Computed values

Compound; Symmetry; System; Method; Result
TaCoAl₂; Fmmm; -0.8% axial strain in the [010] direction; PET-OMat-S (machine-learned potential); cell volume per atom 15 Å³ per atom
Cd₃ZnN; Pm3̄m; -; GGA-PBE; cell volume per atom 20 Å³ per atom
W3ZrSe8; Pmm2; +1% uniaxial strain along [001], other dimensions held; GGA-PBEsol; electronic density of states near the Fermi level (within about 0.4 eV) 0.319 states/eV per atom
LiH; Fm3̄m; -1.5% axial strain in the [110] direction; MACE-MPA-0 (machine-learned potential); wavenumber of the lowest-lying optical phonon at the Brillouin zone centre (negative if imaginary) 647.3 cm-1